DFT results

r2SCAN+rVV10 run on Pr2NBr2F(010) surface (space group Ibam, orthorhombic) (remark: 4f levels left out) finished: valence band maximum below the vacuum level = 6.22 eV